Calculated properties

At the mBEEF level, a thin (110)-oriented layer of Mg₂Sc₂MnS₆ (thickness ≈ 10 Å, indices referred to the ordered cell) shows a highest spin moment of any atom of 4.399 μ_B.
At the HISS+SOC level, the Sb_Sn defect in monoclinic HfTaSn₂S₈ (space group C2/m) (substituted fraction x = 1/4) shows an electronic DOS in a window of about ±0.4 eV centered on the Fermi energy of 0.230 states/eV per atom.